DFT results

We ran PBEsol on Y2V2O7 in Fd-3m and found that its density of states within about 0.4 eV of the Fermi level is 0.478 states/eV per atom, its spin polarisation near the Fermi level is 97.79 % and its largest spin moment on one atom is 0.870 μB.
When yttrium rhodium boride (YRh₃B₂) in P6/mmm, #191 is calculated with vdW-DF, the density of states within about 0.4 eV of the Fermi level is 0.389 states/eV per atom.
When the neutral Ni vacancy (V_Ni) in Pd-Ni-In compound PdNiIn₂ in Fm-3m, #225 (32 atoms/cell) is calculated with PBEsol, the density of states within about 0.4 eV of the Fermi level is 0.434 states/eV per atom.
When the Pt-Ag-Cu compound PtAgCu₂ in I4/mmm, #139 is calculated with HSE06, the density of states within about 0.4 eV of the Fermi level is 0.212 states/eV per atom.
We ran SCAN+rVV10 on Nb6 S3 Se1 Si3 Te2 in P31m, #157 and found that its density of states within about 0.4 eV of the Fermi level is 0.372 states/eV per atom.
We ran PBEsol on the neutral Zn vacancy (V_Zn) (6-fold site) in Ba-Zn-In compound Ba₂Zn₃In₂ in C2/m, #12 (28 atoms/cell) and found that its density of states within about 0.4 eV of the Fermi level is 0.749 states/eV per atom.
When the neutral Hf vacancy (V_Hf) (site 6 of 6) in C5 Hf6 N2 Ti1 in Cm, #8 (42 atoms/cell) is calculated with r2SCAN+SOC, the density of states within about 0.4 eV of the Fermi level is 0.155 states/eV per atom.
We ran r2SCAN+rVV10 on a substitutional Hf atom (Hf_Ta) in α-tantalum metal (1/32 substitution) and found that its density of states within about 0.4 eV of the Fermi level is 1.273 states/eV per atom.
When a substitutional Ag impurity at the Pt site (Ag_Pt) in Pt-Zn-Ga compound Pt₂ZnGa₂ in P-3m1, #164 (dopant: Ag, 16.7%) is calculated with PBEsol, the density of states within about 0.4 eV of the Fermi level is 0.260 states/eV per atom.
We ran vdW-DF3-opt2 on a substitutional Ca impurity at the Ti site (Ca_Ti) in Ti₂AlC MAX phase (1/16 substitution) and found that its density of states within about 0.4 eV of the Fermi level is 0.488 states/eV per atom.
We ran r2SCAN on the neutral Si vacancy (V_Si) (next to 3 Pt) in magnesium iridium platinum silicide (Mg₄IrPtSi₂) in P-6m2, #187 (32 atoms/cell) and found that its density of states within about 0.4 eV of the Fermi level is 0.262 states/eV per atom.
We ran rMS-RPBEl on the neutral Sr vacancy (V_Sr) (next to 2 Ag, 2 Ge and 8 Si) in Ag1 Ge1 Si2 Sr2 in Fmmm, #69 (24 atoms/cell) and found that its density of states within about 0.4 eV of the Fermi level is 0.326 states/eV per atom.
When a substitutional La impurity at the Sr site (La_Sr) in Sr-Ca-Ag compound Sr₂CaAg₂ in P4/mbm, #127 (1/12 substitution) is calculated with PBEsol, the density of states within about 0.4 eV of the Fermi level is 0.708 states/eV per atom.
We ran HSE06 on a substitutional Zn impurity at the Ga site (Zn_Ga) (next to 6 Ga, 6 Pd and 1 Pt) in Pt-Pd-Ga compound PtPd₃Ga₄ in R3, #146 (1/16 substitution) (remark: doubtful: the k-mesh, or the interpolation on it, may be too coarse) and found that its density of states within about 0.4 eV of the Fermi level is 0.270 states/eV per atom.
We ran LDA on a substitutional Al impurity at the Si site (Al_Si) (site 3 of 8) in C1 Ge7 Si8 in Pm, #6 (1/16 substitution) and found that its density of states within about 0.4 eV of the Fermi level is 0.146 states/eV per atom.
We ran PBEsol on the (11-20) surface of As1 Sc2 Te1 in P6₃/mmc, #194 (t_film = 7.8 Å) and found that its density of states within about 0.4 eV of the Fermi level is 0.559 states/eV per atom.